Within HSE06 (relaxed in HSE06), Cl on O's site in amorphous In-Ga-Zn oxide (In:Ga:Zn = 1:2:1) (at an O site originally bonded to Ga at 1.95 Å, Ga at 1.98 Å, Zn at 2.03 Å, In at 2.16 Å, Fermi level at the conduction band minimum, against ½Cl2 and ½O2) (remark: a learned potential made the glass; not checked against measurements; one site in one model) is found to have an energy required to form the defect in charge state +1 of 1.68 eV and an energy required to form the defect in charge state -1 of 2.64 eV.

The reaction HBr(g) → HBr(surface, split or whole) on initially clean m-HfO2(-111) with an adsorbed HBr density of 3.1 × 10¹⁴ cm⁻² (1.31 nm² cell) was studied in r2SCAN+rVV10 (remark: not checked against measurements; a rebuilt layer, which a real surface needn't reach), where its mean ΔE_rxn from zero up to this coverage equals -2.09 eV and its incremental reaction energy, averaged from 1.5 per nm² up to this coverage equals -1.90 eV.

Within r2SCAN on r2SCAN+rVV10 geometries, Ba_Pb at the 180° (100) domain wall in tetragonal PbTiO3 (with a and b clamped to SrTiO3, charge 0, defect at (0, 0, 0) of the non-polar parent's cell, one defect per 65 Å² of wall, wall moving held flat) (remark: not checked against measurements) is found to have an Eb (wall step through the defect, easier direction) of 0.252 eV, a migration barrier for the domain-wall step through the defect, harder direction of 0.394 eV, a highest overall energy barrier for domain-wall motion past the defect in the easier direction of 0.504 eV, an overall barrier to wall passage through the defect, higher-barrier direction of 0.505 eV and a pristine-wall migration barrier for the same area of wall of 0.331 eV.

N on O's site in InGaZnO4 (space group P2/m) (Ga and Zn ordered in rows, charge -1, on the O site with 2 Ga at 1.90 Å and 2 Zn at 1.99 to 2.34 Å, atom: O with 2 Ga at 1.83 to 2.35 Å and 2 Zn at 1.93 to 2.01 Å, 2.8 Å from the defect) was studied in HSE06 ΔSCF on r2SCAN geometries (remark: such values missed their lab check), where its O 1s core-level shift relative to the same site in the perfect crystal equals -0.95 eV and its O 1s BE shift referenced to the mean over O sites in the pristine host equals -0.88 eV.

Within ωB97X-D3(BJ), gaseous MoCl5(NCO) (name: pentachloro(isocyanato)molybdenum) is found to have a zero-point vibrational energy (ZPVE) of 0.558 eV.

Within DD-r2SCAN, the Cr_Si defect in beta-silicon nitride (space group P6_3/m, #176) (net spin 1 μB at charge +1 and 2 μB at charge 0) (remark: such values missed their lab check) is found to have an E_rel (q = +1, from the q = 0 geometry) of 0.63 eV, a SHR in charge state +1, from the geometry of charge state 0 of 7.1, an effective vibrational energy ħΩ of the charge +1 state along the +1/0 configuration coordinate of 77 meV, an E_rel (q = 0, from the q = +1 geometry) of 0.71 eV, a SHR in charge state 0, from the geometry of charge state +1 of 7.9 and an effective vibrational energy ħΩ of the charge 0 state along the +1/0 configuration coordinate of 81 meV.

Within HSE06 on r2SCAN geometries, a Zn atom (bonded to 4 O at 1.92 to 1.99 Å) in amorphous In-Zn oxide (In:Zn = 1:3) (defect-free, quenched sample 1) (remark: such values missed their lab check; a learned potential made the glass) is found to have a C_Q(⁶⁷Zn) of 19.8 MHz.

the reaction SnH3(NCO)⁺(g) → SnH2(NCO)⁺(g) + H(g) was studied in ωB97M-V//ωB97X-D3(BJ) (remark: not checked against measurements), where its ΔE_diss(0 K) equals 0.82 eV.

the reaction SiF2(NiPr2)(g) + e⁻ → SiF(NiPr2)(g) + F⁻(g) was studied in B2GP-PLYP-D3(BJ)//ωB97X-D3(BJ) (remark: not checked against measurements), where its thermodynamic threshold (T = 0 K) equals 1.15 eV.

an isolated neutral Te–Xe atom pair (lowest electronic state found, classical scattering by the repulsive part of the potential, by centre-of-mass energy) was studied in scalar-relativistic MP2 (remark: not checked against measurements), where its momentum-transfer cross section at 100 eV equals 6.31 Å² and its momentum-transfer cross section at 300 eV equals 3.93 Å².

An In atom (bonded to 6 O; 2.59 Å from the defect) at interstitial H (charge -1; as a hydroxyl; nearest metals Zn at 2.4 Å, Ga at 2.5 Å, In at 2.6 Å, In at 2.7 Å and In at 2.8 Å) in In-Ga-Zn oxide (amorphous, 5:1:3 metal atomic ratio) was studied in r2SCAN (remark: such values missed their lab check, which had only other elements; a learned potential made the glass; metals trap two of the electrons, and in HSE06 such forms are almost never as stable as charge +1), where its ¹¹⁵In quadrupolar coupling constant C_Q equals 186 MHz and its EFG asymmetry parameter η equals 0.43.

Within HSE06 on r2SCAN+rVV10 geometries, AlN (wurtzite), Y content 33.3% of cation sites (stress-free, one quasi-random Al32Y16N48 cell, lowest unconstrained path found for polarization reversal in 48 formula units) is found to have a calculated band gap Eg (at the transition state) of 3.83 eV.